Computed values

formula	space group	system	theory	remark	substitution energy [eV]
In5AlSb6	P1	Si substituting for In (site 1 of 5), 1 in 10	DFT (PBE)	-	1.1
Al4Se3S	P3m1	Ge substituting for Al (site 4 of 4), 1 in 16	MACE-MPA-0+D3(BJ) (machine-learned potential)	-	0.9
Sn₂Si₃C₄Ge	Cm	B at the C position (B_C) (site 3 of 4), 1/12 substitution	DFT (PBEsol)	-	-0.8
TaMo	Cmmm	Sc at the Ta position (Sc_Ta), 1/16 substitution	DFT (r2SCAN)	doubtful: it includes the strain energy of another functional's geometry	1.2
Mg₂SnSiN₄	I4̄	Al at the Sn position (Al_Sn), 1/4 substitution	DFT (PBE)	-	-1.2
SnSi5C6	P31m	Al substituting for Si (site 2 of 2), 1 in 15	MACE-MPA-0 (machine-learned potential)	-	0.1
NaZnSb	P4/nmm	Cu at the Zn position (Cu_Zn), 1/8 substitution	DFT (LDA)	doubtful: it includes the strain energy of another functional's geometry	0.1
rutile-type SiO₂	-	F at the O position (F_O), 1/16 substitution	PBE+D3	doubtful: it includes the strain energy of another functional's geometry	4.4
InAlS₃	R32	Hg at the Al position (Hg_Al), 1/6 substitution	SevenNet-0 (machine-learned potential)	-	2.6
LiHS	Ama2	Pb at the Li position (Pb_Li), 1/16 substitution	r2SCAN+rVV10	doubtful: it includes the strain energy of another functional's geometry	3.7
Mo₄S₅Se₃	P3m1	Bi at the Mo position (Bi_Mo) (site 1 of 4), 1/12 substitution	PBE+D3(BJ)	-	5.3
TlGaSSe	P-6m2	As substituting for S, 1 in 8	rVV10	-	1.2
rock salt SiC	Fm3̄m	B at the C position (B_C), 1/27 substitution	DFT (PBE)	doubtful: it includes the strain energy of another functional's geometry	1.0
CaN2	I4/mmm	B substituting for N, 1 in 16	DFT (PBE)	-	-0.1
InGa3Se3S	P3m1	As substituting for Se (site 1 of 3), 1 in 12	DFT (LDA)	doubtful: it includes the strain energy of another functional's geometry	1.3
RbOs₂O₆	I4₁/amd	Bi at the Os position (Bi_Os), 1/8 substitution	SCAN	doubtful: it includes the strain energy of another functional's geometry	1.4